First-principles data

According to HSE, monoclinic Ga$_{6}$P$_{5}$Sb(010) (space group No. 8) (film thickness 17.6 Å) has a CBM depth below vacuum of 4.12 eV.

According to r2SCAN+SOC, rhombohedral LaKSSe(11-20) (space group No. 160) (film thickness 6.5 Å) has a CBM depth below vacuum of 2.17 eV.

At the r²SCAN level, the (100) surface of Al2PAs (space group Pmn21) (5.9 Å film) shows a CBM depth below vacuum of 4.36 eV.

According to GGA-PBEsol, the (11-20) surface of Li2BaSrBi2 (space group P-3m1) (7.4 Å film) has a CBM depth below vacuum of 3.11 eV.